First-principles data

With TASK on r2SCAN geometries, we obtain for V-doped InGaZnO$_{4}$ (R3m, 11.1% of Zn sites substituted, 1.4×10²¹ cm⁻³) (gallium and zinc occupying different crystal layers, neutral dopant superlattice, r2SCAN cell parameters of the undoped host, SOC excluded) (remark: the same calculation in HSE06 missed its lab check) a cc component of the optical mass tensor for undoped host bands rigidly filled to the same electron density of 0.557 m_0 and an optical effective mass normal to c of the undoped host at the same electron density in the rigid-band approximation of 0.444 m_0.
Calculations on Zn$_{2}$SnO$_{4}$ (P$_{4122}$) with F at 3.1×10²¹ cm⁻³ on 6.25% of O sites (dopants neutral and periodically repeated, neighbours 3 Zn and 1 Sn, cell held at the undoped r2SCAN lattice, Wyckoff site symmetry 1, SOC off) with DFT (r2SCAN) (remark: the same calculation in HSE06 missed its lab check; another form is close in energy, and other methods may prefer it) yield a cc component of the optical mass tensor for undoped host bands rigidly filled to the same electron density of 0.580 m_0 and an optical effective mass normal to c of the undoped host at the same electron density in the rigid-band approximation of 0.596 m_0.
Calculations on 2H-MoTe2 (P63/mmc) with As on 1.56% of the Te sites (4.1×10²⁰ cm⁻³) (bulk layered crystal, periodic array of neutral dopants, at the undoped r2SCAN+rVV10 lattice, no spin-orbit coupling) with TASK on r2SCAN+rVV10 geometries (remark: the same calculation in HSE06 missed its lab check) yield an optical mass for E ∥ c in the rigid-band model of the undoped crystal at matched hole density of 1.79 m_0 and a m*$_{opt}$ ⊥ c (rigid-band model of the undoped host at the same hole density) of 0.926 m_0.
With LAK on r2SCAN geometries, we obtain for Ta-doped InGaZnO$_{4}$ (R3m, 4% of In sites, 4.9×10²⁰ cm⁻³) (gallium and zinc occupying different crystal layers, neutral dopant superlattice, r2SCAN cell parameters of the undoped host, SOC excluded) (remark: the same calculation in HSE06 missed its lab check) a cc component of the optical mass tensor for undoped host bands rigidly filled to the same electron density of 0.426 m_0 and an optical effective mass normal to c of the undoped host at the same electron density in the rigid-band approximation of 0.412 m_0.
Calculations on crystalline Si$_{3}$Ge (P-4m2) with 7.5×10²⁰ cm⁻³ of Be impurities at 2.08% Si-site occupancy (ordered alloy, periodic neutral dopants, site beside 2 Si and 2 Ge, undoped r2SCAN lattice, site symmetry mm2, no SOC) with TASK on r2SCAN geometries (remark: the same calculation in HSE06 missed its lab check; another form is close in energy, and other methods may prefer it) yield an optical mass for E ∥ c in the rigid-band model of the undoped crystal at matched hole density of 0.344 m_0 and a m*$_{opt}$ ⊥ c (rigid-band model of the undoped host at the same hole density) of 0.343 m_0.
With LAK on r2SCAN geometries, we obtain for crystalline GaAlAs$_{2}$ (P-4m2) with 3.4×10²⁰ cm⁻³ of Be impurities at 3.12% Al-site occupancy (ordered alloy phase, periodic dopants in the neutral charge state, undoped r2SCAN lattice vectors, spin-orbit effects omitted) (remark: the same calculation in HSE06 missed its lab check) an optical mass for E ∥ c in the rigid-band model of the undoped crystal at matched hole density of 0.482 m_0 and a m*$_{opt}$ ⊥ c (rigid-band model of the undoped host at the same hole density) of 0.484 m_0.
Calculations on F-doped anatase TiO$_{2}$ (I41/amd) with 3.12% of the O sites substituted (1.8×10²¹ cm⁻³) (periodically doped with neutral impurities, r2SCAN cell parameters from before doping, excluding SOC) with DFT (r2SCAN) (remark: the same calculation in HSE06 missed its lab check) yield a cc component of the optical mass tensor for undoped host bands rigidly filled to the same electron density of 13.7 m_0 and an optical effective mass normal to c of the undoped host at the same electron density in the rigid-band approximation of 0.760 m_0.
With TASK on r2SCAN geometries, we obtain for InAlP$_{2}$ in the P-4m2 structure with 12.5% Zn occupancy of the In sublattice (1.4×10²¹ cm⁻³) (ordered alloy phase, periodic dopants in the neutral charge state, undoped r2SCAN lattice vectors, spin-orbit effects omitted) (remark: the same calculation in HSE06 missed its lab check) an optical mass for E ∥ c in the rigid-band model of the undoped crystal at matched hole density of 0.706 m_0 and a m*$_{opt}$ ⊥ c (rigid-band model of the undoped host at the same hole density) of 0.662 m_0.
Calculations on InN:Si (P6₃mc) with [Si] = 4.5×10²⁰ cm⁻³ (1.39% of In sites) (periodically doped with neutral impurities, r2SCAN cell parameters from before doping, excluding SOC) with TASK on r2SCAN geometries (remark: the same calculation in HSE06 missed its lab check) yield a cc component of the optical mass tensor for undoped host bands rigidly filled to the same electron density of 0.288 m_0 and an optical effective mass normal to c of the undoped host at the same electron density in the rigid-band approximation of 0.318 m_0.